First-principles data

[HSE06 on r2SCAN geometries] amorphous indium gallium oxide with an atomic In:Ga ratio of 1:5, Ga atom (bonded to 4 O; 3.19 Å from the defect) at an O vacancy (charge +2; the missing O was bonded to 4 Ga; nearest metals Ga at 2.1 Å, Ga at 2.3 Å, Ga at 2.4 Å, Ga at 2.7 Å and Ga at 3.1 Å) (remark: such values missed their lab check; a learned potential made the glass; includes a lasting rearrangement of the glass; the sign means little, as η is near 1): ⁷¹Ga NMR quadrupolar coupling parameter C_Q = 21.0 MHz